Simulation summary

Formula & Symmetry & Theory & Result \\
\hline
MgTeO4 & P2/c & DFT-r2SCAN & band gap pressure coefficient 33.2 meV/GPa; calculated dE_g/d ln V -4.56 eV; calculated logarithmic volume derivative of the minimum direct bandgap -4.66 eV; B 138 GPa \\
Ca$_3$Y$_3$MgS$_8$ & R$\bar{3}$m & DFT-r2SCAN & plasma frequency 2.60 eV; root mean square (RMS) electron velocity on the Fermi surface 5.42 ×10⁵ m/s; ρ$_{0λ}$ product 39.8 ×10⁻¹⁶ Ω m²; ħω_p,min 2.52 eV; ħω_p (max) 2.63 eV; resistivity scaling figure of merit ρλ for the best axis 39.1 ×10⁻¹⁶ Ω m² \\
LiLa$_4$Cd$_3$ & I4/mmm & DFT-r2SCAN & La–Cd nearest-neighbor distance 3.37 angstrom; Li–La nearest-neighbor distance 3.41 angstrom \\
K$_2$PbThTe$_4$ & P2/m & r2SCAN+rVV10 & average K Bader charge 0.79 e; average Pb Bader charge 0.81 e; average Th Bader charge 2.07 e; average Te Bader charge -1.12 e \\
Sr$_3$Rh$_2$Pd$_2$Sb$_4$ & P$\bar{3}$m1 & r2SCAN+rVV10 & Rh 4d electron count per atom (filled states) 8.6; rhodium 4d band centre (filled states only, Fermi level at zero) -2.29 eV; Pd 4d electron count per atom (filled states) 9.5; palladium 4d band centre (filled states only, Fermi level at zero) -2.78 eV; Sb 5s electron count per atom (filled states) 1.6; antimony 5s band centre (filled states only, Fermi level at zero) -9.54 eV \\
PuP$_4$O$_{12}$ & P$\bar{1}$ & DFT-HSE06 & calculated band gap 3.33 eV \\
RaMn2F6 & P-31m & r2SCAN+U & convex hull distance ΔE$_{hull}$ 29 meV/atom; ρ$_{calc}$ 4.78 g/cc; formation enthalpy with spin-orbit coupling -3.317 eV per atom \\
Ba$_3$Ir$_3$In & Cmcm & DFT-r2SCAN & mean Bader atomic volume of barium 27.5 Å³; mean Bader atomic volume of iridium 29.1 Å³; mean Bader atomic volume of indium 25.2 Å³ \\